Simulation summary

Compound; System; Theory; Remark; Result
α-quartz SiO2; C replacing O adjacent to interstitial Na, charge 0, spin 1/2, about C1 symmetry, nucleus: Si with 3 O at 1.61 to 1.62 Å and 1 C at 1.82 Å, 1.82 Å from the atom with the most spin; HSE06; the isotropic part lacks core polarization; "isotropic ²⁹Si hyperfine coupling a 45.1 MHz; axial ²⁹Si hyperfine coupling b (A∥ = a + 2b) -1.24 MHz"
bare Ge(100), with buckled dimers (p(2×2)); reaction AlMe2(OiPr) → AlMe(OiPr)* + Me* (dissociative adsorption), 1.28 nm² cell; r²SCAN+rVV10; not checked against measurements; "adsorption energy before reaction (negative if bound) -2.06 eV; reaction energy (from the separated reactants to the product) -2.02 eV; reaction energy (from the separated reactants to the product, at the best site found) -2.41 eV"